Simulation summary

amorphous InGaZnO4, Ga atom (bonded to 5 O; 3.37 Å from the defect) at interstitial H (charge -1; as a hydroxyl; nearest metals Zn at 2.4 Å, Ga at 2.7 Å, In at 2.8 Å, In at 2.9 Å and Zn at 3.3 Å)
functional: LAK on r2SCAN geometries
remark: such values missed their lab check; a learned potential made the glass; metals trap two of the electrons, and in HSE06 such forms are almost never as stable as charge +1; includes a lasting rearrangement of the glass
⁷¹Ga C_Q: 14.1 MHz